Simulation summary

According to r2SCAN+rVV10, the reaction aniline → NHPh* + H* (by N-H scission) on non-crystalline HfO<sub>2</sub> with an areal fluorine density of 6.7 atoms nm⁻² (lateral cell area: 1.19 nm²) (remark: this method missed its lab check on barriers; one patch of a glass that a learned potential made; the slab has a lower form) has a transition-state energy (relative to the separated reactants) of -0.35 eV.

At the rev-vdW-DF2//r2SCAN+rVV10 level, the reaction O-[C4H12NSi]* + Mo(NtBu)2(NMe2)2 → O-Mo(NtBu)2(NMe2)* + [C4H12NSi]NMe2 (Mo(NtBu)2(NMe2)2 = bis(tert-butylimido)bis(dimethylamido)molybdenum) at a full inhibitor layer of bis(dimethylamino)dimethylsilane (bound by SiMe2(NMe2)2 + H* → SiC4H12N* + C2H7N; 2.1 per nm²) on a-SiO<sub>2</sub> (4.1 OH/nm²) (lateral cell area: 1.45 nm²) (remark: not checked against measurements; from a constrained structure, not a true saddle; one patch of a glass that a learned potential made; the slab has a lower form) shows a transition-state energy (relative to the separated reactants) of 1.50 eV and an activation barrier (from the adsorbed state) of 2.22 eV.

At the optB88-vdW//r2SCAN+rVV10 level, the reaction Ru(tmm)(CO)3 → Ru(tmm)(CO)2* + CO* (Ru(tmm)(CO)3 = tricarbonyl(trimethylenemethane)ruthenium) at a full inhibitor layer of 1-hexyne (bound by BuCCH → C6H9* + ½ H2; 6.1 per nm²), less one molecule per cell, on bare Cu(111) (1.48 nm² cell) (remark: not checked against measurements; the inhibitors move aside, over an unknown barrier; the top may be a constrained point on the way into the layer) shows a transition-state energy (relative to the separated reactants) of 1.46 eV and a shift of the transition-state energy by the inhibitor (inhibited less uninhibited surface, each at its best site) of 1.50 eV.

At the r2SCAN+rVV10 level, the reaction Ta-O + NH3 → Ta-NH2 + H-O of one molecule with one Ta-O bond in glassy Ta<sub>2</sub>O<sub>5</sub> (attack on Ta bonded to 6 O, cleaving one typical 2.02 Å bond to O that bridges 2 Ta at 167°) (remark: barely checked against measurements; a learned potential made the glass; other bonds change too; probably about 0.2 eV too low, to judge by coupled cluster on molecules; the search is unsure in glasses with a metal; the attacked bond doesn't fully break; a higher saddle may lie on the way) shows a transition-state energy (relative to the free gas and the empty glass) of 1.73 eV.

At the r2SCAN+rVV10 level, the reaction [C2H5O]* + RuCp2 → C5H5* + [C2H5O]Ru(C5H5) (RuCp2 = bis(cyclopentadienyl)ruthenium) at a full inhibitor layer of ethanol (bound by EtOH → C2H5O* + ½ H2; 6.7 per nm²) on clean TiN (100) facet (lateral cell area: 1.78 nm²) (remark: not checked against measurements; from a constrained structure, not a true saddle) shows a transition-state energy (relative to the separated reactants) of 6.31 eV and an activation barrier (from the adsorbed state) of 6.81 eV.

At the r2SCAN+rVV10 level, the reaction N-H* + MoO2Br2 → N-MoO2Br* + HBr at a full inhibitor layer of acetylacetone (enol) (bound by Hacac + NH2* → C5H7O2* + NH3; 3.4 per nm²) on amorphous Si<sub>3</sub>N<sub>4</sub> surface with 4.3 NH<sub>2</sub> nm⁻² and 4.3 NH nm⁻² (lateral cell area: 1.16 nm²) (remark: not checked against measurements; a higher saddle may lie on the way; an unconfirmed saddle; its edge-sharing tetrahedra may be unusually reactive; one patch of a glass that a learned potential made; the slab has a lower form) shows a transition-state energy (relative to the separated reactants) of 1.43 eV, an activation barrier (from the adsorbed state) of 2.43 eV and a shift of the transition-state energy by the inhibitor (inhibited less uninhibited surface, each at its best site) of 2.24 eV.

At the optB88-vdW//r2SCAN+rVV10 level, the reaction MoOCl4 → MoOCl3* + Cl* at a full inhibitor layer of butanal (bound by butanal → C4H7O* + ½ H2; 4.0 per nm²) on bare tungsten(110) (lateral cell area: 1.48 nm²) (remark: not checked against measurements; the inhibitors move aside, over an unknown barrier; the top may be a constrained point on the way into the layer) shows a transition-state energy (relative to the separated reactants) of -1.08 eV.

According to rev-vdW-DF2//r2SCAN+rVV10, the reaction HfCp(NMe2)3 → Hf(C5H5)(NMe2)2* + NMe2* (HfCp(NMe2)3 = (cyclopentadienyl)tris(dimethylamido)hafnium) at a full inhibitor layer of C6H6 (bound by C6H6 → C6H6*; 2.5 per nm²) on bare Ru(0001) (1.57 nm² cell) (remark: not checked against measurements; includes a rearrangement of the surface; the inhibitors move aside, over an unknown barrier) has a transition-state energy (relative to the separated reactants) of 1.99 eV, an activation barrier (from the adsorbed state) of 2.69 eV and a shift of the transition-state energy by the inhibitor (inhibited less uninhibited surface, each at its best site) of 3.77 eV.